bare TiN(100), surface Ti atom (bonded to 5 N, and to O of the adsorbate; 0.1 Å below the adsorbate-free surface's top heavy atom; one of 3 alike) beside intact adsorbed Si(OEt)4, coverage 0.86 per nm²
functional: PBEsol ΔSCF on r2SCAN+rVV10 geometries
remark: its lab check passed, but had no case like this; its calibration, in a metal, may not carry over
BE(Ti 2p3/2) relative to the Fermi edge with single-line experimental calibration: 454.87 eV

TiO₂(110) (rutile, clean surface), Ti atom (in Cl3Ti; bonded to 3 Cl, and to 3 O of the surface) of the adsorbed product of the step TiCl4 → TiCl3* + Cl*, coverage 0.87 per nm²
functional: PBEsol ΔSCF on r2SCAN+rVV10 geometries
remark: its lab check passed, but had no case like this; its calibration, in a metal, may not carry over; the product may have lower forms; less sure for a transition metal in a compound
Ti 2p3/2 binding energy (referenced to the vacuum level of the adsorbate-free surface, calibrated to one measured line): 463.11 eV

bare (001) surface of C54-TiSi₂, surface Ti atom (bonded to 8 Si, and to N of the adsorbate; 0.1 Å above the adsorbate-free surface's top heavy atom; one of 2 alike) beside intact adsorbed HfCp(NMe2)3, coverage 0.64 per nm²
functional: RPBE ΔSCF on r2SCAN+rVV10 geometries
remark: its lab check passed, but had no case like this; the thin slab distorts; the surface is metastable, as it has a lower form; partly dissociated, with a bond stretched by over 18%; its calibration, in a metal, may not carry over; at best metastable, as a reacted form is lower
BE(Ti 2p3/2) relative to the Fermi edge with single-line experimental calibration: 454.07 eV